Computed values

formula	symmetry	method	effective longitudinal optical phonon frequency [meV]
wolframite-type scandium tantalate	-	r2SCAN meta-GGA	85
BeZnSn2As4	I-42m, #121	r2SCAN meta-GGA	29